DFT (PBEsol) run on (001)-oriented KTiPSe₅ surface (C2/m), film 13.1 angstroms in thickness finished: surface energy = 0.06 J/m2
HISS run on Ti2Pd2Ag (P4/mbm), (100) surface, 14.8 Å film (remark: doubtful: it includes the strain energy of another functional's geometry) finished: surface energy = 1.97 J/m2
DFT (r2SCAN) run on (010)-oriented ordered AgTe₀.₅S₁.₅ surface (Cc), film 5.7 angstroms in thickness finished: surface energy = 0.22 J/m2
DFT (r2SCAN) run on (110)-oriented MgRhCuSn surface (F4̄3m), film 8.9 angstroms in thickness finished: surface energy = 0.96 J/m2
hybrid DFT (HSE06) run on (100)-oriented MgCd₂S₃ surface (Cmc2₁), film 12.2 angstroms in thickness finished: surface energy = 0.39 J/m2
SCAN+rVV10 run on (110)-oriented Ti₄Mo surface (I4/m), film 10.1 angstroms in thickness (remark: doubtful: it includes the strain energy of another functional's geometry) finished: surface energy = 1.99 J/m2
hybrid DFT (HSE06) run on (100)-oriented RhPd₃ surface (I4/mmm), film 3.9 angstroms in thickness (remark: doubtful: it includes the strain energy of another functional's geometry) finished: surface energy = 1.68 J/m2
PET-OMAD-S (machine-learned potential) run on (101̄0)-oriented Mg₃Y₂Au₄ surface (P3̄m1), film 8.2 angstroms in thickness (remark: doubtful: the cells may differ in a second way, such as a distortion that only some of them made, so their differences needn't come from the stated change) finished: surface energy = 1.06 J/m2
mBEEF run on (100)-oriented ScAlGe surface (Cmcm), film 9.8 angstroms in thickness (remark: doubtful: it includes the strain energy of another functional's geometry) finished: surface energy = 1.27 J/m2
HSE12s run on (112̄0)-oriented Rh₂Sn₃ surface (P6₃/mmc), film 4.2 angstroms in thickness (remark: doubtful: it includes the strain energy of another functional's geometry) finished: surface energy = 1.16 J/m2
HSE12 run on (112̄0)-oriented ruthenium(VI) oxide surface (P6₃22), film 4.7 angstroms in thickness (remark: doubtful: it includes the strain energy of another functional's geometry) finished: surface energy = -0.02 J/m2
r2SCAN+SOC run on (101)-oriented Hf₄MoGe₃ surface (I4/mcm), film 9.3 angstroms in thickness (remark: doubtful: it includes the strain energy of another functional's geometry) finished: surface energy = 1.90 J/m2